We ran TASK on tin on the gallium site near the interface of a-HfO2 on a-InGa3Zn2O8 (0.4 Å into the amorphous InGa3Zn2O8 from interface 2, at a site bonded to 4 O) (remark: one site in one model; shallow levels aren't counted) and found that its most stable defect charge state with the Fermi energy at the amorphous InGa3Zn2O8 valence-band edge is 1 e and its q at E_F = E_CBM of amorphous InGa3Zn2O8 is -1 e.